First-principles data

TaVW2 (space group P2/m) by r²SCAN → mean distance from the V site to its 8 nearest neighbours 2.723 Å